DFT results

Task: estimate the r2SCAN+SOC result for a neutral aluminum-on-molybdenum antisite defect (next to 12 Al) in Al₁₀Cu₂Mo₃W (space group #65) (32-atom simulation cell, with respect to the elemental phases).
Answer: defect formation energy 2.54 eV

Q: What does r2SCANh give for MgGeNb2O8 (space group Cm)?
A: The theoretical widest gap near the Fermi level is 4.576 eV and the theoretical gap between filled and empty levels is 4.576 eV.

Task: estimate the r2SCAN meta-GGA result for neutral interstitial arsenic in Al₅As₃Se₃ (space group #6) (supercell size: 33 atoms).
Answer: net spin moment of the cell 1 μB and largest spin moment on one atom 0.286 μB

Task: estimate the DFT (PBEsol) result for bromine replacing antimony in wurtzite InSb (space group #186) (substituted fraction x = 1/24).
Answer: lattice constant a 4.623 Å, lattice constant c 7.554 Å, mean distance from the doped site to its 4 nearest neighbours 2.992 Å and change in volume per atom 0.873 %

Task: estimate the DFT-LDA result for manganese replacing cobalt (site 2 of 3) in Cu₂Co₅Ru (space group #187) (doped with 20% manganese) (remark: doubtful).
Answer: density of states within about 0.4 eV of the Fermi level 1.250 states/eV per atom, spin polarisation near the Fermi level -12.51 %, net spin moment of the cell 4.098 μB and largest spin moment on one atom 1.415 μB

Task: estimate the rev-vdW-DF2 result for a neutral tungsten-on-bromine antisite defect (site 1 of 2) in WCs₂ClBr₅ (space group #107) (supercell size: 36 atoms).
Answer: density of states within about 0.4 eV of the Fermi level 0.724 states/eV per atom

Q: What does HISS give for BeBaPH (space group #156)?
A: The theoretical smallest direct gap is 3.085 eV.

Q: What does SevenNet-l3i5 (machine-learned potential) give for BiTa₁₀Sb (space group #12) (remark: doubtful: it relaxed to a cell whose proportions differ from the given one's by over 8%)?
A: The volume is 19.0 Å³/atom.